Calculated properties

methylated amorphous SiO2 (a model of SiOCH), with 2.8 Si-CH3 and 1.4 OH per nm², reaction O-H* + RuCp2 → O-Ru(C5H5)* + CpH (RuCp2 = bis(cyclopentadienyl)ruthenium), 1.45 nm² cell, gas at 10 Pa
functional: transition-state theory on ωB97M-V//r2SCAN+rVV10
remark: r2SCAN+rVV10 missed its lab check on sticking probabilities; a lower path may exist; one patch of a glass that a learned potential made; the slab may have a lower form
Arrhenius activation energy of the reaction from the adsorbed state at 250 °C: 2.31 eV
log10 k_fwd (k_fwd in s⁻¹, adsorbed reactant) at 250 °C: -10.1
common logarithm of the rate coefficient for the reverse process (per second) at 250 °C: 5.9
log10 of the reactive sticking coefficient at 250 °C: -20.0